Calculated properties

r2SCAN on HSE06 geometries gives Cd on Ga's site next to In on Ga's site in wurtzite GaN [P63mc] (charge +1, spin 1, about C1 symmetry, nucleus: Ga with 4 N at 1.93 to 1.96 Å, 1.96 Å from the atom with the most spin) (remark: the isotropic part lacks core polarization; in a test radical the isotropic part was over 25% off the all-electron value) an isotropic hyperfine parameter a(⁶⁹Ga) of -38.5 MHz and a dipolar hyperfine coupling T(⁶⁹Ga) (A∥ = A_iso + 2T) of 0.87 MHz.